Calculated properties

Q: What does WC give for the point defect Li_Mg in pyrite-type MgO₂ (1 in 16)?
A: The net spin magnetic moment per cell is 0.977 μ_B and the largest local magnetic moment (spin contribution) is 0.075 μ_B.

Q: What does DFT-r2SCAN give for the neutral point defect V_Pt in CaCuO₄Pt (Imma) (28-atom cell) (remark: doubtful: the moment doesn't fit the electron count, so bands are partly filled on this k-mesh)?
A: The net spin magnetic moment per cell is 1.333 μ_B and the largest local magnetic moment (spin contribution) is 0.195 μ_B.